First-principles data

| compound | space group | method | result |
|---|---|---|---|
| Mg4GeSe5 | I4/m | HSE06 hybrid DFT | K0 66 GPa |
| Pt5AlGe | P4/mmm | PET-OMat-S (machine-learned potential) | lowest Γ-point phonon frequency excluding acoustic modes (imaginary reported as negative) 64.08 cm⁻¹ |